Calculated properties

Na3Mg2RhO6 [C2/m] was studied in r2SCAN+SOC, where its orbital moment of Rh with magnetisation in the [1 0 0.95] direction equals 0.123 μ_B.
Within r2SCAN+SOC, MnPd5Zn6 [Immm] is found to have a μ_orb of Mn (spins ∥ b) of 0.007 μ_B and a Mn orbital moment for magnetization along the a axis of 0.009 μ_B.
the yttrium cobalt tin germanide YCo4Sn4Ge2 [I-42m] was studied in r2SCAN+SOC, where its μ_orb of Y (spins ∥ c) equals 0.004 μ_B, its μ_orb of Co (spins ∥ c) equals 0.019 μ_B, its Y orbital moment for magnetization along the a axis equals -0.002 μ_B and its Co orbital moment for magnetization along the a axis equals 0.020 μ_B.
the manganese iron silicide MnFe14Si [Cmmm] was studied in r2SCAN+SOC, where its μ_orb of Mn (spins ∥ c) equals 0.005 μ_B and its μ_orb of Mn (spins ∥ b) equals 0.002 μ_B.
the zirconium chromium silicide ZrCrSi [Pnma] was studied in r2SCAN+SOC, where its μ_orb of Zr (spins ∥ c) equals -0.007 μ_B, its μ_orb of Cr (spins ∥ c) equals -0.017 μ_B and its Cr orbital moment for magnetization along the a axis equals -0.017 μ_B.
Within r2SCAN+SOC, CrFe8 [I4/mmm] is found to have a μ_orb of Cr (spins ∥ c) of -0.020 μ_B and a Cr orbital moment for magnetization along the a axis of -0.018 μ_B.
CrMn5Co6 intermetallic [Immm] was studied in r2SCAN+SOC, where its Cr orbital moment for magnetization along the a axis equals -0.009 μ_B and its μ_orb of Cr (spins ∥ c) equals -0.013 μ_B.
Ni2Pd8Cu [C2/m] was studied in r2SCAN+SOC, where its orbital moment of Ni with magnetisation in the [0.16 0 1] direction equals 0.079 μ_B and its orbital moment of Cu with magnetisation in the [0.16 0 1] direction equals 0.004 μ_B.
Within r2SCAN+SOC, the sodium manganese bromide Na2Mn2Br7 [C2/m] is found to have an orbital moment of Mn with magnetisation in the [1 0 0.77] direction of 0.027 μ_B and a μ_orb of Mn (spins ∥ [1 0 −2]) of 0.023 μ_B.
Fe4Pd4Pt intermetallic [I4/mmm] was studied in r2SCAN+SOC, where its μ_orb of Fe (spins ∥ c) equals 0.066 μ_B, its μ_orb of Pd (spins ∥ c) equals 0.032 μ_B, its μ_orb of Pt (spins ∥ c) equals 0.111 μ_B, its Fe orbital moment for magnetization along the a axis equals 0.067 μ_B, its Pd orbital moment for magnetization along the a axis equals 0.028 μ_B and its Pt orbital moment for magnetization along the a axis equals 0.128 μ_B.
Ca2MnPd9 intermetallic [P4/mmm] was studied in r2SCAN+SOC, where its μ_orb of Mn (spins ∥ c) equals 0.013 μ_B and its μ_orb of Mn (spins ∥ [110]) equals 0.013 μ_B.
the magnesium vanadium iodide Mg3VI8 [R-3m] was studied in r2SCAN+SOC, where its orbital moment of V with magnetisation in the [−0.42 0.42 1] direction equals 0.017 μ_B and its μ_orb of V (spins ∥ [110]) equals 0.017 μ_B.